{"formula": "Pb3Te2S", "sg": "Immm", "xc": "r²SCAN+rVV10", "electron effective mass along the a axis [m0]": 0.17, "me* along c [m0]": 0.20, "conduction-band effective mass along b [m0]": 0.21}
{"formula": "Li2SeI6", "sg": "R-3", "xc": "r²SCAN+rVV10", "me* (∥ ab) [m0]": 1.9, "me* along c [m0]": 1.6}
{"formula": "potassium hexafluorogallate", "sg": "R-3", "xc": "r2SCAN", "me* (∥ ab) [m0]": 0.57, "me* along c [m0]": 0.56}
{"formula": "CsKAuF6", "sg": "Cm", "xc": "r2SCAN", "electron effective mass along the a axis [m0]": 6.1, "conduction-band effective mass along b [m0]": 11}
{"formula": "Co3CrO8", "sg": "Cc", "xc": "r²SCAN+U", "electron effective mass along the a axis [m0]": 1.8, "conduction-band effective mass along b [m0]": 3.7}
{"formula": "CuZnGe2O6", "sg": "C2/c", "xc": "r2SCAN", "electron effective mass at 24° from [101] [m0]": 4.9, "conduction-band effective mass along b [m0]": 6.6, "electron effective mass at 11° from [10−1] [m0]": 14}
{"formula": "Ag3At2Cl", "sg": "Imm2", "xc": "r²SCAN+rVV10", "conduction-band effective mass along b [m0]": 0.14, "me* along c [m0]": 0.14, "electron effective mass along the a axis [m0]": 0.15}
{"formula": "LaGaOS2", "sg": "Pbcm", "xc": "r2SCAN", "conduction-band effective mass along b [m0]": 0.79, "me* along c [m0]": 0.92, "electron effective mass along the a axis [m0]": 1.3}
{"formula": "Cm(CO3)F", "sg": "P-62m", "xc": "r2SCAN", "me* (∥ ab) [m0]": 22}
{"formula": "LiTaTeO6", "sg": "R3", "xc": "r2SCAN", "me* (∥ ab) [m0]": 0.67, "me* along c [m0]": 0.61}
{"formula": "C24H28B2N4Ni", "sg": "P-1", "xc": "r²SCAN+rVV10", "electron effective mass at 18° from [011] [m0]": 2.5, "CB effective mass me* at 10° from the a* direction [m0]": 4.3, "electron effective mass at 15° from the b axis [m0]": 12}
{"formula": "potassium calcium niobate", "sg": "P21/m", "xc": "r2SCAN", "conduction-band effective mass along b [m0]": 0.38, "electron effective mass along the a axis [m0]": 0.39}